First-principles data

Formula	Space group	System	Functional	Remark	Result
isolated GaN(110) slab of 9 cation planes built from the B1 (Fm-3m) phase	-	unpassivated	one-shot HSE06 on r²SCAN+rVV10 orbitals and geometries	not checked against measurements; unsure, as the film's gap is nearly or fully closed in r2SCAN+rVV10; it may have no barrier to the lower form; only metastable	surface formation energy (mean of both faces) 2.1 J/m²; energy referenced to the bulk hexagonal wurtzite (P63mc) crystal 1335.8 meV per cation
the aqueous cleavage of the Si-N bond of Si(CH2SiH3)(OH)2-NHSiH3 (a cluster model of SiCN) by OH⁻ with N(CH3)4⁺	-	3 further explicit waters, etchant at 1 mol/L, its parts already together, associative path	LC-ωPBE-D3(BJ)/SMD//B3LYP-D4	this method missed its lab check	product-complex free energy at 25 °C, referenced to the free reactants -29.5 kJ/mol
a-In-Ga-O (cation ratio In:Ga = 1:1)	-	O atom (bonded to 2 In and 2 Ga; 3.71 Å from the defect) at an O vacancy holding one H (charge +1; as H on metal; the missing O was bonded to 3 In and 1 Ga; nearest metals Ga at 1.9 Å, In at 2.3 Å, In at 2.6 Å, In at 2.7 Å and Ga at 3.6 Å)	r²SCAN	such values missed their lab check; a learned potential made the glass	C_Q(¹⁷O) 2.19 MHz; η (EFG) 0.43
zinc-blende InP	F-43m	Sn on In's site next to interstitial H, charge 0, C3v symmetry, local vibrational mode: the 3rd highest of 4, mostly of atoms other than the defect's H, 2-fold degenerate	r²SCAN	may lie within the host's longitudinal optical band	fraction of the mode's kinetic energy on a P atom 1.44 Å from the defect's H atom 0.53; fraction of the mode's kinetic energy on a nearby P atom (larger contribution of 2 such atoms) 0.07; squared amplitude of the normalized mass-weighted eigenvector on a nearby P atom (smaller value of 2 such atoms) 0.07
amorphous Ga-Zn oxide (Ga:Zn = 5:1)	-	Zn atom (bonded to 4 O and 1 H; to 5 O without the defect; 2.23 Å from the defect) at interstitial H (charge -1; as H on metal; nearest metals Ga at 1.6 Å, Zn at 2.2 Å, Zn at 2.8 Å, Ga at 2.9 Å and Ga at 3.0 Å)	r²SCAN	not checked against measurements; a learned potential made the glass; usually not the lowest form at this charge; without the cell's charged background, about 0.2 eV higher per unit of positive charge; with the core hole its sign may differ	initial-state chemical shift of the Zn 1s binding energy from its mean in the defect-free film 0.25 eV; initial-state contribution to the Zn 1s binding energy shift, referenced to the same atom with no defect present 0.38 eV
4H-SiC	P63mc	Sc on Si's site next to Si on C's site, 4H polytype, charge 0, spin 1/2, on the quasi-cubic site of C and the quasi-cubic site of Si, about C3v symmetry, nucleus: C with 3 Si at 1.82 to 1.86 Å and 1 Sc at 2.07 Å, 3.22 Å from the atom with the most spin, mean of 3 alike	HSE	-	A(¹³C) principal value (smallest in magnitude) 4.08 MHz; principal ¹³C hyperfine coupling constant of intermediate magnitude 4.44 MHz; largest-magnitude principal value of the ¹³C hyperfine tensor 13.7 MHz; core-polarization contribution to the ¹³C isotropic hyperfine coupling constant -2.85 MHz
adsorbed Sn monomer on fully F-capped Si(111) (one F per topmost Si)	-	-	HSE06+D3(BJ)//r²SCAN+rVV10	the same calculation in r2SCAN+rVV10 missed its lab check on metal adatoms; the adatom is metastable, as it's lower once it enters or rearranges the surface; an idealized termination	adatom adsorption energy, E_ads = E(slab+atom) − E(slab) − E(atom) -1.018 eV
a-In–Ga–Zn–O with cation ratio In:Ga:Zn = 3:2:1	-	O atom (bonded to 3 In; 3.08 Å from the defect) at an O vacancy (charge 0; the missing O was bonded to 4 In; nearest metals In at 1.7 Å, In at 2.1 Å, In at 2.1 Å, In at 2.3 Å and Ga at 3.3 Å)	LAK on r²SCAN geometries	such values missed their lab check; a learned potential made the glass	C_Q(¹⁷O) 5.40 MHz
bare MgO(100)	-	ordered monolayer of the amine C10H6F17N (R-NH2 → RNH2*, R = 1H,1H,2H,2H-perfluorodecyl), 2.84 molecules per nm², 1 per cell	BEEF-vdW on rev-vdW-DF2 geometries	not checked against measurements	reaction energy per molecule relative to the uncoated surface and gas-phase molecules (negative = favorable) -1.38 eV
gas-phase dissociative electron attachment e⁻ + ScCl2(NEt2) → ScCl(NEt2) + Cl⁻	-	-	CCSD(T)//ωB97X-D3(BJ)	not checked against measurements	minimum energy thermochemically required for the reaction at 0 K 1.93 eV
β-Si3N4	P63/m, #176	Si-on-N antisite next to Si-site B, N site surrounded by 3 Si atoms averaging 1.73 Å away, m_tot(q = 0) = 0 μB, m_tot(q = -1) = 1 μB	HISS	the same atoms are lower as another defect; one charge is never the lowest (negative U); from an extrapolated curve; such barriers missed their lab check, and real ones can be far lower	classical electron capture barrier at charge 0 from the configuration coordinate diagram 0.01 eV
HCOOH(ads) → COOH(ads) + H(ads) on Ru(0001) at an O precoverage of 9.8 nm⁻²	-	in-plane cell area 1.02 nm²	harmonic transition-state theory on rev-vdW-DF2	this method missed its lab check on clean surfaces' barriers; the barrier may be too high, as the path starts above the reactants' lowest state	base-10 logarithm of the forward reaction rate constant in s⁻¹ at 200 °C 1.7; base-10 logarithm of the forward reaction rate constant in s⁻¹ at 300 °C 3.6; base-10 logarithm of the forward reaction rate constant in s⁻¹ at 400 °C 4.9; log10 of the reverse rate constant in s⁻¹ at 300 °C, per site at unit coverages 4.7
clean AlN(10-10) surface	-	ordered monolayer of the carboxylic acid C3H6O2 (R-COOH → RCOO* + H*, R = ethyl, H* on a surface anion), molecular coverage 4.32 nm⁻², 2 per periodic cell	optB88-vdW on rev-vdW-DF2 geometries	not checked against measurements	reaction energy per molecule relative to the uncoated surface and gas-phase molecules (negative = favorable) -4.33 eV
hydroxylated α-cristobalite SiO2(101) (single silanols, 4.9 OH/nm²)	-	band of the Hf-Cl stretch of Cl bonded to Hf (one mode per cell) at the reacting site before the step O-HfCl2(OH)* + H2O → O-HfCl(OH)2* + HCl (earlier: HfCl4 binds at O-H and loses Cl as HCl, then H2O replaces the grafted group's Cl with OH, releasing HCl), in-plane cell area of 1.6 nm²	GGA-PBEsol	such values missed their lab check in r2SCAN+rVV10; less sure, as it couples to atoms that were held	harmonic vibrational wavenumber ν̃ 369 cm-1
wet-etch step cleaving the Si-H bond of Si(GeH3)3-H (SiGe cluster model) with OH⁻ and N(CH3)4⁺ in water	-	with 3 extra water molecules treated explicitly, 1 mol L⁻¹ preassembled etchant, via an associative pathway	LC-ωPBE-D3(BJ)/SMD//B3LYP-D4	this method missed its lab check	effective activation Gibbs energy at 25 °C (maximum rise above the lowest preceding minimum, reactants included) 81.0 kJ/mol; base-10 logarithm of the per-bond Eyring rate in s⁻¹ at 25 °C and a pre-associated etchant concentration of 1 mol L⁻¹ -1.4
bare Au(111)	-	ordered monolayer of the phosphonic acid C12H11O3P (R-PO(OH)2 → RPO3H* + ½ H2, R = biphenyl-4-yl), 3.92 molecules per nm², 2 per cell	rev-vdW-DF2	this kind of calculation missed its lab check; such changes were mostly too negative; without the herringbone reconstruction	WF shift vs. uncoated substrate -0.91 eV
β-Ga2O3	C2/m	Au on Ga's site, on the Ga site with 6 O neighbours at a mean 2.00 Å, net spin 0 μB at charge +2 and 1 μB at charge +1	HISS	such values missed their lab check	vertical emission energy for radiative capture of an electron by the defect in charge state +2 2.08 eV; vertical optical ionization energy, electron to the conduction band, initial charge state +1 4.97 eV
adsorbate-free Mo(110)	-	band of the rock of CH3 bonded to Ga (the higher in wavenumber of 2 such; one mode per cell) at the reacting site after the step GaMe3 → GaMe2* + Me*, in-plane cell area of 1.1 nm²	r²SCAN+rVV10	not checked against measurements; the product may have lower forms	infrared band strength per cell for out-of-plane polarisation 17 km/mol
a-In-Zn-O (cation ratio In:Zn = 1:2)	-	O atom (bonded to 3 In and 1 Zn at 1.97 to 2.28 Å), defect-free, melt-quenched sample 6	LAK on r²SCAN geometries	such values missed their lab check; a learned potential made the glass	C_Q(¹⁷O) -2.05 MHz
splitting of the silicon model compound SiF3-Si(OH)3 at the Si-Si bond by the F⁻ anion in water	-	3 added explicit waters, c(etchant) = 1 mol/L, along the associative path	B3LYP-D4/C-PCM	this method missed its lab check	Gibbs free energy rise ΔG (25 °C, between the two barrier-defining points of ωB97M-V) 107.8 kJ/mol
a-Ga-Zn-O (cation ratio Ga:Zn = 1:1)	-	Zn atom (bonded to 4 O; 3.71 Å from the defect) at an O vacancy holding one H (charge +1; as H on metal; the missing O was bonded to 1 Ga and 3 Zn; nearest metals Zn at 1.9 Å, Zn at 1.9 Å, Ga at 2.0 Å, Zn at 2.4 Å and Zn at 3.7 Å)	r²SCAN	not checked against measurements; a learned potential made the glass; without the cell's charged background, about 0.2 eV higher per unit of positive charge; with the core hole its sign may differ	initial-state chemical shift of the Zn 1s binding energy from its mean in the defect-free film -0.22 eV; initial-state contribution to the Zn 1s binding energy shift, referenced to the same atom with no defect present 0.19 eV
rutile TiO2	P42/mnm	Tc on Ti's site, net spin 3 μB at charge 0 and 2 μB at charge -1	r²SCAN	one charge would lose its carrier to a band; depends on the cell's size	mass-weighted displacement ΔQ between charge states 0 and -1 1.98 amu^½ Å; largest atomic displacement between the 0 and -1 charge states 0.14 Å
Al3Sc	Pm-3m	randomly placed P atoms on Al sites, 5.8 per 100 lattice sites, or 8% of the Al sites	GGA-PBEsol	-	typical P–P nearest-neighbor distance 3.48 Å; typical interatomic distance from phosphorus to the closest scandium atom 2.72 Å; typical interatomic distance from phosphorus to the closest aluminum atom 2.76 Å; typical Sc–Sc nearest-neighbor distance 3.90 Å; typical interatomic distance from scandium to the closest aluminum atom 2.83 Å; typical Al–Al nearest-neighbor distance 2.83 Å
monoclinic ZrO2	P21/c	interstitial Zr, net spin 0 μB at charge 0 and 1 μB at charge -1, in a metastable form at charge 0	HISS	a lower electronic state was found; such values missed their lab check	vertical optical ionization energy, electron to the conduction band, initial charge state -1 1.34 eV